Zn5CdS4Se2 in P3m1, under uniaxial strain of +1.6% in the [1-100] direction by MS2 -> volume per atom 21.6 Å3/atom